A surface O atom (bonded to 2 Hf, and to Ti of the adsorbate; 0.7 Å below the adsorbate-free surface's top heavy atom) beside the adsorbed product of the step O-H* + O-Ti(OiPr)3* → (O)2Ti(OiPr)2* + iPrOH (earlier: Ti(OiPr)4 binds at O-H and loses OiPr as iPrOH) on (-111)-oriented monoclinic HfO2 after surface hydroxylation (2.3 × 10¹⁴ terminal and 2.3 × 10¹⁴ bridging OH groups/cm²) (at a coverage of 0.76/nm²) was studied in r2SCAN ΔSCF on r2SCAN+rVV10 geometries (remark: its lab check passed, but had no case like this; the product may have lower forms), where its O 1s core-level binding energy (CLBE, from the surface's pre-adsorption vacuum level, aligned to one measured peak) equals 535.05 eV, its O 1s core-level shift with respect to the substrate line equals -0.16 eV, its ΔBE_initial(O 1s) vs. substrate peak equals -0.13 eV and its O 1s final-state shift vs. the substrate line equals -0.03 eV.